SiO$_2$ film on the Si(111) substrate, Si atom (bonded to 3 O at 1.55 to 1.56 Å; 0.0 Å from the defect's centre; 4.5 Å into the amorphous SiO2 from the interface) at a Si dangling bond (backed by three O) (charge +1; 4.5 Å into the amorphous SiO2 from the interface) in a stack / HSE06 hybrid DFT (remark: one small model of the interface) / ground-state IAO charge of Si 1.91 e